First-principles data

Calculations on the Zn_{Fe} defect in FeIr4 [C2/m, no. 12] (sublattice concentration 1/6) with HSE06 hybrid DFT (remark: doubtful: it includes the strain energy of another functional's geometry) yield a ΔE_sub of 0.3 eV. With DFT (PBEsol), we obtain for Mn5CuGe2 [Amm2, no. 38] a heat of formation of 0.0 eV per atom. Calculations on a two-dimensional structure of TaMoReS6 with HSEsol yield a calculated largest Eg near the Fermi energy of 1.562 eV and a calculated gap between the highest occupied and lowest unoccupied levels of 1.562 eV. Calculations on the Ta_{Hf} defect (site 2 of 2) in Hf4ZrS10 [P-3m1, no. 164] (sublattice concentration 1/12) with DD-r²SCANH (remark: doubtful) yield a total spin magnetic moment of the cell of 0.500 μ_B and a largest atomic spin magnetic moment of 0.216 μ_B. With r²SCAN+D3(BJ), we obtain for a neutral S vacancy (site 3 of 6) in HfSn4S6Se4 [P3m1] (45-atom cell, from the pure elements) a ΔEf of 1.9 eV. Calculations on the (110) surface of Y2RuCo [Fm-3m] (14.1 Å film) with DFT-LDA yield a work function φ of 3.8 eV. Calculations on a neutral Mo vacancy (site 2 of 4) in TiMo7 [P2/m] (32-atom cell) with DFT (PBEsol) yield a density of electronic states g(E) within roughly 0.4 eV on either side of the Fermi level of 0.724 states/eV per atom. With HSE06 hybrid DFT, we obtain for the (10-10) surface of Ti3Mo3Al2 [R32] (8.1 Å film) (remark: doubtful: it includes the strain energy of another functional's geometry) a surface energy per unit area of 2.4 J m-2. With r2SCAN meta-GGA, we obtain for the V_{K}^{0} defect (site 2 of 2) in K2TlSbCl6 [R3, no. 146] (30 atoms/cell) (remark: doubtful: the moment doesn't fit the electron count, so bands are partly filled on this k-mesh) a calculated largest Eg near the Fermi energy of 2.562 eV and a calculated gap between the highest occupied and lowest unoccupied levels of 0.000 eV. With DFT (PBEsol), we obtain for Ti3N4 [Pnma] a modulus of rigidity (Hill average) of 72.00 GPa, an aggregate Young's modulus Y (VRH) of 196.1 GPa, a Poisson's ratio from the Hill-averaged bulk and shear moduli of 0.362, a longitudinal sound speed in the polycrystalline material of 8.271 km s⁻¹, a transverse acoustic velocity vT in polycrystalline form of 3.852 km s⁻¹ and an elastic-constant Debye temperature TD of 604.3 K. With r2SCAN meta-GGA, we obtain for Sr2Ca2In2N [I41/amd] a volume per atom of 28 Å3/atom. With r2SCAN meta-GGA, we obtain for Ni substituting for Fe (3-fold site) in Fe5B2Si [I4/mcm] (1 in 20) a density of electronic states g(E) within roughly 0.4 eV on either side of the Fermi level of 0.536 states/eV per atom, a spin polarization near the Fermi level of -39.67 %, a total spin magnetic moment of the cell of 41.99 μ_B and a largest atomic spin magnetic moment of 2.587 μ_B.